Computed values

CoNi5Cu2Al8 [Cmmm] was studied in PET-OMat-S (machine-learned potential), where its volume equals 12.2 Å³ per atom.
Within SCAN, HgInSnO$_4$ [Pmc2$_1$] is found to have a volume of 13.8 Å³ per atom.